Computed values

VCoSi (space group R-3m, #166), point defect Mn<sub>Co</sub> (next to 2 Si and 6 V), 25% Mn doping by r2SCAN+rVV10 => calculated E<sub>gap</sub> (HOMO-LUMO) 0.000 eV
ScAgSnS<sub>4</sub> (space group Imma, #74), point defect Al<sub>Sn</sub>, 1 in every 4 substituted by HSE06 (remark: doubtful: a missing or small moment may come from starting with too little spin, or none) => calculated E<sub>gap</sub> (HOMO-LUMO) 0.000 eV